Simulation summary

compound  symmetry  case  functional  remark  result
extra Ni atom in organosilicate glass (SiCOH), CH₂ bridge fraction 25%  -  charge -1, Fermi level at mid-gap, mean over cells' lowest sites  r2SCAN+rVV10 on r2SCAN geometries  not checked against measurements; the glass is a bond-switching model  incorporation energy with respect to bulk Ni 4.14 eV; solution energy (atomic Ni reference) -0.71 eV
amorphous-phase Al₃O₃N  -  one Kr atom, at one cell's lowest site, centred 2.48 Å from the nearest atom of the undisturbed glass, closest contact Kr to O 2.75 Å  r2SCAN on r2SCAN+rVV10 geometries  not checked against measurements; a learned potential made the glass  solution energy (relative to the free gas, negative if bound) 1.96 eV
rhodium aluminide  Pm3̄m  zirconium atom occupying an aluminum lattice site  r2SCAN meta-GGA  not checked against measurements  defect formation energy of dissolved Zr, chemical potentials fixed by bulk Zr and bulk Al 1.08 eV
MoN  Pnma  Fe on N's site  RPBE on r2SCAN geometries  not checked against measurements; the perfect host can distort, which makes this less sure  heat of solution of iron (references: bulk Fe, N₂) 4.30 eV
an extra Ni atom in amorphous SiBCN with 8% H  -  charge 0, mean over cells' lowest sites  r2SCAN+rVV10 on r2SCAN geometries  not checked against measurements; the glass is a bond-switching model; the guest binds to a flaw of the glass in some cells; the glass settled further in some cells  incorporation energy with respect to bulk Ni 0.27 eV; solution energy (atomic Ni reference) -4.58 eV
one additional Ag atom in an amorphous SiO₂ network carrying one OH group per six Si atoms  -  charge 0, mean over cells' lowest sites  DD-PBE0 on r2SCAN geometries  not checked against measurements; the glass is a bond-switching model; the glass settled further in some cells  solution energy (atomic Ag reference) 0.15 eV
iridium(IV) oxide  P4₂/mnm  rhodium atom occupying an oxygen lattice site, rich limits set by the pure elements or spontaneous vacancies, ignoring other compounds  r2SCAN meta-GGA  not checked against measurements  heat of solution of bulk rhodium at the Ir-rich limit 4.96 eV; heat of solution of bulk rhodium at the O-rich limit 6.39 eV
niobium disilicide  P6₂22  beryllium atom occupying a niobium lattice site, rich limits set by the pure elements or spontaneous vacancies, ignoring other compounds  RPBE on r2SCAN geometries  not checked against measurements  heat of solution of bulk beryllium at the Nb-rich limit 3.59 eV; heat of solution of bulk beryllium at the Si-rich limit 2.01 eV
MoC  P-6m2  Cr on Mo's site  PBEsol on r2SCAN geometries  not checked against measurements  defect formation energy of dissolved Cr, chemical potentials fixed by bulk Cr and bulk Mo 0.67 eV
Ta₄N₅  I4/m  ruthenium atom occupying a tantalum lattice site, rich limits set by the pure elements or spontaneous vacancies, ignoring other compounds  optB86b-vdW on r2SCAN geometries  not checked against measurements  heat of solution of bulk ruthenium at the Ta-rich limit 3.93 eV; heat of solution of bulk ruthenium at the N-rich limit 1.38 eV
Ta₅N₆  P6₃/mcm  silver atom occupying a tantalum lattice site, the lowest of the inequivalent sites  PBEsol on r2SCAN geometries  not checked against measurements  defect formation energy of dissolved Ag, chemical potentials fixed by bulk Ag and bulk Ta 4.12 eV
amorphous SiBCN with 8 at.% H (Si₂₈B₂₄N₅₄C₈H₁₀ model)  -  one NO molecule, at one cell's lowest site, centred 2.65 Å from the nearest atom of the undisturbed glass, closest contact O to H 2.35 Å  r2SCAN+rVV10  not checked against measurements; the glass is a bond-switching model; the search can miss sites where the gas takes an electron or reacts; for the intact gas, which may also react with the glass  solution energy (relative to the free gas, negative if bound) -0.44 eV; E_sol(with ZPE) − E_sol(without ZPE) 0.03 eV
Ti₂AlN  P6₃/mmc  tin atom occupying an aluminum lattice site  RPBE on r2SCAN geometries  not checked against measurements  defect formation energy of dissolved Sn, chemical potentials fixed by bulk Sn and bulk Al 0.13 eV
amorphous-phase TiO₂  -  one triplet O2 molecule, at one cell's lowest site, centred 1.81 Å from the nearest atom of the undisturbed glass, closest contact O to O 2.44 Å  r2SCAN+rVV10  not checked against measurements; a learned potential made the glass; bonds of the glass change; the search can miss sites where the gas takes an electron or reacts  solution energy (relative to the free gas, negative if bound) 0.50 eV; E_sol(with ZPE) − E_sol(without ZPE) 0.05 eV
Ru_i in amorphous SrTiO₃  -  charge +3, Fermi level at mid-gap, mean over cells' lowest sites  r2SCAN meta-GGA  not checked against measurements; a learned potential made the glass  incorporation energy with respect to bulk Ru 1.73 eV; solution energy (atomic Ru reference) -4.54 eV
MoSi2  I4/mmm  interstitial Be  r2SCAN meta-GGA  not checked against measurements; may not be converged with the cell's size  E_sol(Be) vs. bulk Be 1.99 eV
Zr_i in amorphous Ru₇₂B₂₈  -  relaxed from the largest voids, mean over sites  PBEsol on r2SCAN geometries  not checked against measurements; a learned potential made the glass  incorporation energy with respect to bulk Zr -0.80 eV
zirconium boride  P6/mmm  yttrium atom occupying a zirconium lattice site, rich limits set by the pure elements or spontaneous vacancies, ignoring other compounds  PBEsol on r2SCAN geometries  not checked against measurements; may not be converged with the cell's size  heat of solution of bulk yttrium at the Zr-rich limit 1.22 eV; heat of solution of bulk yttrium at the B-rich limit -2.02 eV
niobium subnitride  P3̄1m  manganese interstitial defect  RPBE on r2SCAN geometries  not checked against measurements; it pushes an atom of N off its site  E_sol(Mn) vs. bulk Mn 4.45 eV
Os  P63/mmc  Cd on Os's site  optB86b-vdW on r2SCAN geometries  not checked against measurements  E_sol(Cd) vs. bulk Cd 2.51 eV
In_i in amorphous Cu₅₀Ta₅₀  -  relaxed from the largest voids, mean over sites  r2SCAN meta-GGA  not checked against measurements; a learned potential made the glass  incorporation energy with respect to bulk In 0.83 eV; transition-state solution energy for the easiest hop, relative to bulk indium 1.94 eV
Mo3Si  Pm-3n  Cr on Mo's site  r2SCAN meta-GGA  not checked against measurements  defect formation energy of dissolved Cr, chemical potentials fixed by bulk Cr and bulk Mo 0.53 eV
amorphous-phase La₂Si₂O₇  -  one Ar atom, at one cell's lowest site, centred 2.89 Å from the nearest atom of the undisturbed glass, closest contact Ar to O 2.99 Å  r2SCAN+rVV10  not checked against measurements; a learned potential made the glass  solution energy (relative to the free gas, negative if bound) -0.15 eV; E_sol(with ZPE) − E_sol(without ZPE) 0.02 eV
niobium diboride  P6/mmm  chromium interstitial defect  RPBE on r2SCAN geometries  not checked against measurements; it pushes an atom of B off its site  E_sol(Cr) vs. bulk Cr 6.83 eV